{"formula": "TaC", "sg": "Fm-3m", "case": "free-standing 0.61 nm diameter [111] nanowire, 20 atoms per repeat, as Ta10C10", "xc": "r2SCAN", "fractional coordination loss 1 − ⟨Z⟩/Z_bulk of the ideal cut (neighbors within 2.68 Å) [%]": 37, "ratio of undercoordinated to total atoms N_uc/N_tot for the ideal bulk truncation [%]": 80}